DFT results

## dicobalt hexacarbonyl tert-butylacetylene adsorbed on TiN(111), with a full layer of O in the places of the next N, and H on one O in three, adsorbed as the whole molecule, 0.62 per square nanometre
vdW-DF2 results
remark: not checked against measurements; an idealized termination
ΔE_ads (negative means binding): -0.99 eV

## amorphous InGaZnO4 (cooled at 3 K/ps), Zn atom (bonded to 4 O; 2.17 Å from the defect) at an O vacancy (charge +2; the missing O was bonded to 1 In, 1 Ga and 1 Zn; nearest metals Zn at 2.2 Å, Ga at 2.5 Å, In at 2.7 Å, Ga at 3.2 Å and In at 3.4 Å)
DFT-r2SCAN results
remark: not checked against measurements; a learned potential made the glass; without the cell's charged background, about 0.2 eV higher per unit of positive charge; with the core hole its sign may differ
ΔEB(Zn 1s, initial state) with respect to the pristine-film Zn average: 1.06 eV
initial-state contribution to the Zn 1s binding energy shift, referenced to the same atom with no defect present: 1.07 eV